Computed values

Q: What does r²SCAN give for BaPd2Ge2 (space group No. 139)?
A: The unscreened plasma energy of the conduction electrons is 4.90 eV, the lowest of the three principal unscreened plasma energies is 3.87 eV, the ħω of the lowest plasmon is 11.79 eV, the plasmonic FOM (−Re ε/Im ε) at 633 nm is 0.54, the αs (opaque sample) is 42 % and the light transmittance τv of a 10 nm layer is 39 %.